Calculated properties

Within r2SCAN+rVV10//rev-vdW-DF2, Ni2P (space group P-62m) (remark: not checked against measurements) is found to have a formation energy (from solid Ni and black phosphorus) of -0.50 eV per atom.
rutile TiO2 with 2 Sc for Ti and 1 O vacancy in 8 formula units (lowest arrangement found, (001) film at +2% biaxial strain, space group Imm2, the ideal rutile cell's axes a ≤ b) was studied in PBEsol (remark: not checked against measurements; undoped rutile TiO2 comes out much too soft; includes local shifts around the defects), where its mean polar displacement of Ti along a equals 0.061 Å, its mean polar displacement of Ti along b equals 0.061 Å, its mean polar displacement of Ti along c equals 0.000 Å and its ionic polarization from formal charges equals 7.5 μC/cm².
Within HSE06, wurtzite Zn₀.₆₇Mg₀.₃₃O doped with In (8.33% of cation sites), charge-compensated by cation vacancies (4.17% of cation sites) (stress-free, one quasi-random Zn26Mg16In4O48 cell) (remark: not checked against measurements) is found to have a static permittivity perpendicular to c (at fixed strain) of 7.12 and a static permittivity along c (at fixed strain) of 11.11.
a Si vacancy near the interface of SiO2 on 4H-SiC(11-20) (2.2 Å into the 4H-SiC from interface 2, at a site bonded to 4 C) was studied in HSE06 (remark: one site in one model; one charge is only metastable; the defect moves or rebonds away from this site; includes a wider rearrangement of the stack; this method missed its lab check), where its transition level above valence band of 4H-SiC (-1/-2) equals 3.20 eV, its transition level below conduction band of 4H-SiC (-1/-2) equals -0.06 eV, its transition level above valence band of amorphous SiO2 (-1/-2) equals 5.31 eV and its transition level below conduction band of amorphous SiO2 (-1/-2) equals 2.16 eV.
Within LDA on r2SCAN+rVV10 geometries, an isolated slab with 8 metal-atom layers built from bulk P42/nmc ZrO₂ in the (100) orientation (indexed on a 3.6 × 3.6 × 5.2 Å cell, with 3 × (O added as a peroxide) on each face per 37 Å² cell) (remark: not checked against measurements; it may have no barrier to the lower form; rough, as the bare film leaves this phase; only metastable) is found to have an energy change from the bare film (per O added as a peroxide, taking up O2, negative if favorable) of 0.246 eV.
the gas-phase dissociation InCl2(NHtBu) → InCl2 + NHtBu was studied in B2GP-PLYP-D3(BJ)//ωB97X-D3(BJ) (remark: not checked against measurements), where its bond dissociation energy at 0 K equals 2.77 eV.
Se-site C in free-standing 1T-SnSe₂ single layer was studied in HSE06 (remark: the same atoms are lower as another defect; such sites, shapes and spins missed their lab check), where its net spin moment (charge 0) equals 0.0 μB, its distance from the C atom to its nearest neighbour, Se (charge 0) equals 1.85 Å, its Bader charge of the C atom (charge 0) equals -0.99 e, its net spin moment (charge -1) equals 1 μB, its distance from the C atom to its nearest neighbour, Sn (charge -1) equals 2.19 Å and its Bader charge of the C atom (charge -1) equals -1.06 e.
the hcp Ru(0001) / about 7 Å of melt-quenched TiO / hcp Ru(0001) junction (mean of 3 small samples, listed from the bottom up, close-packed rows parallel) was studied in r2SCAN + Landauer transport (remark: this method missed its lab check on sharp joins of pure metals; a learned potential made the glass), where its specific resistance equals 9.74 fΩ m².
Within HSE06, La₄Al₅Br₂ (space group Cmmm) (r2SCAN structure, axes c < a < b) is found to have a mean Fermi velocity of 3.99 ×10⁵ m/s.
Within transition-state theory on rev-vdW-DF2//r2SCAN+rVV10, bis(ethylcyclopentadienyl)ruthenium adsorbed on a full inhibitor layer of (dimethylamino)trimethylsilane (bound by SiMe3(NMe2) + H* → SiC3H9* + C2H7N; 2.5 per nm²), less one molecule per cell, on amorphous HfO₂ surface with an OH density of 6.7 nm⁻² (1.19 nm² cell, gas at 10 Pa) (remark: not checked against measurements; one patch of a glass that a learned potential made; with estimated vibrations) is found to have a log10 of the equilibrium fractional coverage by the intact molecule, ignoring reactions (250 °C) of -6.4.
the gas-phase reaction WOCl4(NH2Me) → WOCl4 + MeNH2 was studied in r2SCAN-D4//PBE0-D3(BJ) (remark: this method missed its lab check), where its bond dissociation enthalpy at 298 K equals 98.5 kJ/mol.
An ordered monolayer of the carboxylic acid C12H24O2 (R-COOH → RCOO* + H*, R = undecyl, H* on a surface anion) on clean (0001) facet of α-phase Al₂O₃ (5.11 molecules per nm², 1 per cell) was studied in rev-vdW-DF2 (remark: this kind of calculation missed its lab check; such changes were mostly too negative), where its change in work function on coating (the step in the vacuum level, with no band bending) equals -0.39 eV.